First-principles data

HgCdZnF6 (P-31c); r2SCAN; effective hole mass parallel to the ab plane: 6.9 mₑ; mh* along c: 17 mₑ
RbPuH2Cl8 (P-1); r2SCAN+rVV10; hole effective mass at 20 degrees from the crystallographic a direction: 3.1 mₑ; hole effective mass mh* at 20° to the [1−10] axis: 5.0 mₑ
Li3Sr2NbN4 (Pnnm); r2SCAN; mh* along c: 0.90 mₑ; hole effective mass along the b axis: 3.2 mₑ; hole effective mass along [100]: 9.6 mₑ
Sr6Cu(CN2)2N3 (P21/c); r2SCAN; hole effective mass along [100]: 3.8 mₑ; hole effective mass along the b axis: 28 mₑ